{"compound": "In3Zr3Sc", "space_group": "P63/m, no. 176", "method": "DFT (PBEsol)", "polycrystalline shear modulus in the Voigt-Reuss-Hill approximation [GPa]": 31.14, "polycrystalline Young's modulus (Hill) [GPa]": 83.62, "single-crystal elastic constant C11 [GPa]": 132.4, "single-crystal elastic constant C12 [GPa]": 61.94, "single-crystal elastic constant C13 [GPa]": 65.89, "single-crystal elastic constant C33 [GPa]": 147.0}
{"compound": "RuBa2LiO6", "space_group": "Fm-3m, no. 225", "method": "SevenNet-0 (machine-learned potential)", "polycrystalline shear modulus in the Voigt-Reuss-Hill approximation [GPa]": 39.45, "polycrystalline Young's modulus (Hill) [GPa]": 102.7, "single-crystal elastic constant C11 [GPa]": 120.7, "single-crystal elastic constant C12 [GPa]": 68.83, "single-crystal elastic constant C44 [GPa]": 52.27, "Poisson's ratio from the Hill-averaged bulk and shear moduli": 0.301}
{"compound": "ScIn2N3", "space_group": "Immm", "method": "PET-MAD-S 1.6 (machine-learned potential)", "polycrystalline shear modulus in the Voigt-Reuss-Hill approximation [GPa]": 109.7, "polycrystalline Young's modulus (Hill) [GPa]": 275.0, "Poisson's ratio from the Hill-averaged bulk and shear moduli": 0.253, "longitudinal sound speed in the polycrystalline material [km/s]": 6.778, "polycrystalline shear wave velocity [km/s]": 3.895, "Debye characteristic temperature from elastic data [K]": 560.7}
{"compound": "Mo6W5V", "space_group": "Immm, no. 71", "method": "PET-OMAD-S (machine-learned potential)", "polycrystalline shear modulus in the Voigt-Reuss-Hill approximation [GPa]": 104.0, "polycrystalline Young's modulus (Hill) [GPa]": 276.4, "Poisson's ratio from the Hill-averaged bulk and shear moduli": 0.329, "longitudinal sound speed in the polycrystalline material [km/s]": 5.398, "polycrystalline shear wave velocity [km/s]": 2.727, "Debye characteristic temperature from elastic data [K]": 366.7}